Simulation summary

DFT-r2SCAN gives ZrCoGe3 (space group Pbcm) an atomic volume of 16 Å^3/atom.
DFT-r2SCAN gives 6H-perovskite Ba3YRu2O9 an EFG V_zz (Y) of 0.56 ×10²¹ V/m², an asymmetry parameter of the electric field gradient at Y of 0.00, an EFG V_zz (Ru) of -9.57 ×10²¹ V/m², an asymmetry parameter of the electric field gradient at Ru of 0.00, a Ru quadrupolar coupling constant C_Q (absolute value) of 106 MHz and a highest nuclear quadrupole resonance frequency of ruthenium of 31.9 MHz.
DFT-r2SCAN gives Sc4Ni3Rh (space group Pmmm) (remark: metallic, and in good metals electrons carry most of the heat) a κ_e (Wiedemann–Franz, 300 K) of 78 W/(m·K), a K/G of 2.44, a compressional wave velocity of 5.65 km s⁻¹, a sound velocity v_T (shear mode) of 2.91 km s⁻¹, an average sound speed v_avg of 3.26 km s⁻¹, a Debye temperature θ_D of 386 K and a lower limit of lattice thermal conductivity of 1.0 W/(m·K).
DFT-r2SCAN predicts that Ti2CSe (space group P63/mmc) has a first-neighbor distance r(Ti–C) of 2.17 angstrom and a first-neighbor distance r(Ti–Se) of 2.62 angstrom.
DFT-r2SCAN gives La2CuZn3Al4 (space group P-4m2) an E_form of -0.5 eV per atom.
DFT-r2SCAN predicts that Sc2CoNiAl (space group Imm2) has an EFG V_zz (Sc) of -2.18 ×10²¹ V/m², an asymmetry parameter of the electric field gradient at Sc of 0.58, a Sc quadrupolar coupling constant C_Q (absolute value) of 11.6 MHz, a highest nuclear quadrupole resonance frequency of scandium of 2.40 MHz, an EFG V_zz (Co) of 3.89 ×10²¹ V/m² and an asymmetry parameter of the electric field gradient at Co of 0.60.
r²SCAN+rVV10 gives CsK2CdCl5 (space group Immm) an electron DOS effective mass of 0.55 m₀, a N_c at room temperature of 1e+19 per cm³, an energy separation to the next conduction band of 1.64 eV, a hole effective mass m_h* of 2.0 m₀, a hole DOS mass m_dh of 9.5 m₀ and a N_v at room temperature of 7.4e+20 per cm³.
DFT-r2SCAN predicts that ZrFeP (space group Pnma) has a single-crystal elastic constant C11 of 303 GPa, a single-crystal elastic constant C12 of 131 GPa, a single-crystal elastic constant C13 of 76.2 GPa, a single-crystal elastic constant C22 of 278 GPa, a single-crystal elastic constant C23 of 103 GPa and a single-crystal elastic constant C33 of 239 GPa.
r²SCAN+rVV10 gives C11H15CrN2O10 (space group C2/c) an electron mass parallel to the c-axis of 1.8 m₀.
DFT-r2SCAN gives Mg6Pd2Zn (space group P-3m1) an atomic volume of 18 Å^3/atom.
DFT-r2SCAN gives ZnSc4N3 (space group P63/mmc) a plasma frequency of 2.96 eV, a square root of the mean-square Fermi velocity of 3.33 ×10⁵ m/s, an interconnect figure of merit ρλ of 22.6 ×10⁻¹⁶ Ω m², a ħω_p,min of 1.29 eV, a highest plasma frequency ω_p in any direction of 3.51 eV and a best-axis ρλ of 16.5 ×10⁻¹⁶ Ω m².
r²SCAN shifted to the HSE06 gap gives Th(AsO4)F (space group C2/m) a refractive index along the b axis at 589 nm of 1.70, a principal refractive index at 589 nm (axis close to the bc-plane normal) of 1.73 and a refractive index at 589 nm at 7° to the c axis of 1.74.
DFT-r2SCAN gives La2AgAu4Ge3 (space group P-4m2) a La 5d PDOS per atom integrated over occupied states of 2.1, a La 5d-band center vs. E_F (occupied states) of -2.68 eV, a La 4f PDOS per atom integrated over occupied states of 0.2, a La 4f-band center vs. E_F (occupied states) of -1.97 eV, an Ag 4d PDOS per atom integrated over occupied states of 9.8 and an Ag 4d-band center vs. E_F (occupied states) of -4.90 eV.
DFT-r2SCAN gives Ca5Au4Ga (space group P4/mmm) a resistivity–mean free path product along the worst axis of 19.1 ×10⁻¹⁶ Ω m².
DFT-r2SCAN gives Y5PtSe4 (space group I4/mmm) a real part of the dielectric function at 633 nm of -1.2 and an imaginary part of the dielectric constant at a wavelength of 633 nm of 4.6.
DFT-r2SCAN predicts that FeAl (space group Imma) has a resistivity–mean free path product along the worst axis of 22.3 ×10⁻¹⁶ Ω m².
DFT-r2SCAN gives Zr3TlIn2 (space group P4/mmm) an average imaginary part of the interband relative permittivity (800–2500 nm) of 18.
DFT-r2SCAN predicts that Sr2HoOsO6 (space group C2/m) has an atomic volume of 14 Å^3/atom.
r²SCAN+rVV10 predicts that CuAu2SnTe4 (space group I-42m) has a first-neighbor distance r(Cu–Te) of 2.55 angstrom, a first-neighbor distance r(Au–Te) of 2.70 angstrom and a first-neighbor distance r(Sn–Te) of 2.81 angstrom.
DFT-r2SCAN gives Fe3Rh4Si (space group I4/mmm) a N_3d(E_F) of Fe in states/(eV·Fe atom) of 0.64, a N_4d(E_F) of Rh in states/(eV·Rh atom) of 0.33 and a N_3p(E_F) of Si in states/(eV·Si atom) of 0.15.
DFT-r2SCAN gives YMg3Pt (space group P21/m) an E_form of -0.6 eV per atom.
DFT-r2SCAN predicts that TaV2C2 (space group R-3m) has an average QTAIM charge of Ta of 1.85 e, an average QTAIM charge of V of 0.94 e and an average QTAIM charge of C of -1.86 e.
r²SCAN shifted to the HSE06 gap predicts that In3AlF6 (space group Fmmm) has a n_∞ of 2.21, a clamped-ion dielectric permittivity ε(∞) of 4.87, an optical constant n at 589 nm of 2.76, a zero-frequency electronic birefringence Δn(0) of 0.633, a Δn(589 nm) of 1.659 and a direct optical absorption onset E_onset at 1 μm⁻¹ of 1.85 eV.
DFT-HSE06 predicts that MnSbO2(PO4) (space group Pbcn) has a largest unsigned sphere-projected magnetic moment among manganese sites of 4.29 μ_B.